Calculated properties

- Fe3Al (space group I4/mmm), Ge substituting for Al, 1 in 8: HSE06 hybrid DFT (remark: doubtful: the cells may be in different spin or electronic states, so their differences needn't come from the stated change) density of states within about 0.4 eV of the Fermi energy 0.397 states/eV per atom, DOS spin polarization near E<sub>F</sub> -40.47 %, M<sub>tot</sub> per cell 64.37 Bohr magnetons, largest on-site spin moment 2.918 Bohr magnetons
- Sn<sub>3</sub>TeSe<sub>3</sub>(100) (space group P2<sub>1</sub>/m, no. 11), 8.8 Å thick layer: DFT (PBEsol) surface energy 0.17 J m⁻²
- Pd<sub>3</sub>Ni<sub>7</sub> (space group C2/m, no. 12): DFT (PBEsol) unit cell dimension a 13.01 Å, lattice parameter b 3.619 Å, cell length c 5.100 Å
- CuSnSbSe<sub>3</sub>(110) (space group P2<sub>1</sub>/m, no. 11), 10.7 Å thick layer: HISS calculated band gap 1.48 eV
- Al<sub>3</sub>BN<sub>2</sub>P<sub>2</sub> (space group P3m1, no. 156): HSE06 hybrid DFT (remark: doubtful: it includes the strain energy of another functional's geometry) formation enthalpy -0.73 eV atom⁻¹
- RhPCl<sub>2</sub>, substitutional Si impurity at the P site in a sheet, site fraction 1/9: HSE03 M<sub>tot</sub> per cell 1 Bohr magnetons
- UH2O4 (space group Cmce), Pu substituting for U, 1 in 8: DFT (PBEsol) (remark: doubtful) largest on-site spin moment 1.645 Bohr magnetons
- Au (space group Im-3m, no. 229), substitutional Rh, site fraction 1/32: DFT-LDA density of states within about 0.4 eV of the Fermi energy 0.372 states/eV per atom
- Sc<sub>4</sub>CSe<sub>3</sub> (space group Cmmm, no. 65), substitutional Mo impurity at the Sc site (12-fold site), site fraction 1/16: PBEsol+DMFT largest lasting magnetic moment of any d shell in the paramagnetic regime 0.192 Bohr magnetons, max. d-shell μ<sub>inst</sub> 1.692 Bohr magnetons
- CuSn<sub>2</sub> (space group Pnma, no. 62): HSEsol density of states within about 0.4 eV of the Fermi energy 0.341 states/eV per atom
- Pd<sub>2</sub>Sn<sub>4</sub>Sb (space group R-3m, no. 166), neutral Sn monovacancy (4-fold site), supercell size: 28 atoms, reference: pure elements: OFR2 (remark: doubtful: it includes the strain energy of another functional's geometry) defect formation enthalpy ΔH<sub>f</sub> 0.89 eV
- Ti<sub>6</sub>CuAl (space group P-6m2, no. 187): v2-sregTM density of states within about 0.4 eV of the Fermi energy 1.283 states/eV per atom
- MgBrAt (space group C2/m, no. 12), isolated sheet, 1L nanosheet: r2SCAN+D3(BJ) EA 2.27 eV
- VMoGe4 (space group Cmme): DFT-LDA formation enthalpy -0.18 eV atom⁻¹
- Hf<sub>2</sub>ZrCo<sub>3</sub> (space group P4/mmm, no. 123): PET-OMat-S (machine-learned potential) Hill shear modulus 53.85 GPa, Hill-averaged Young's modulus 142.7 GPa, elastic stiffness coefficient c<sub>11</sub> 214.0 GPa, elastic stiffness coefficient c<sub>12</sub> 89.95 GPa, elastic stiffness coefficient c<sub>13</sub> 99.17 GPa, elastic stiffness coefficient c<sub>33</sub> 222.2 GPa
- Ir2Si (space group Pnma): r2SCAN meta-GGA formation enthalpy -0.49 eV atom⁻¹
- rock-salt TaC (space group Fm-3m), Zn substituting for Ta, 1 in 27: HSE06 hybrid DFT density of states within about 0.4 eV of the Fermi energy 0.230 states/eV per atom
- InGa<sub>3</sub>N<sub>3</sub>As (space group Cm, no. 8), substitutional Si impurity at the N site (next to 3 Ga and 1 In), site fraction 1/12: PET-OMat-S (machine-learned potential) substitution energy E<sub>sub</sub> 1.03 eV
- HfPdAs (space group P-62m), (10-10) surface, 23.0 Å film: rev-vdW-DF2 density of states within about 0.2 eV of the Fermi energy 0.613 states/eV per atom
- ZrGeO<sub>4</sub>(010) (space group P2<sub>1</sub>/c, no. 14), 9.3 Å thick layer: r2SCAN meta-GGA EA 4.42 eV
- RbLiWO4 (space group I-4), neutral O vacancy, 28-atom cell, from the pure elements: r2SCAN meta-GGA defect formation enthalpy ΔH<sub>f</sub> 5.16 eV
- C15 NbCo<sub>2</sub> (space group Fd-3m, no. 227), substitutional Sb impurity at the Co site, 25% Sb-doped: r2SCAN meta-GGA unit cell dimension a 6.964 Å, average distance from the dopant site to its 6 nearest neighbors 2.457 Å, volume change per atom 13.57 %
- ordered CdS<sub>0.4</sub>Se<sub>0.6</sub> (space group R3m, no. 160): Stillinger-Weber (force field) mean atomic volume 26.5 Å^3/atom
- Sr<sub>2</sub>MgAl<sub>7</sub> (space group P-4m2, no. 115), substitutional Ge impurity at the Al site (site 3 of 5), site fraction 1/28: r2SCAN+rVV10 (remark: doubtful: it includes the strain energy of another functional's geometry) substitution energy E<sub>sub</sub> 0.03 eV